1. Al3 In3 N4 P2 [Amm2]: PBE+D3(BJ) density ρ 4.661 g cm⁻³, average nearest-neighbour interatomic distance 2.105 Å, lattice parameter along the a axis 4.402 Å, lattice constant b 3.555 Å, cell length c 24.73 Å, mean first-shell distance at the In site 2.239 Å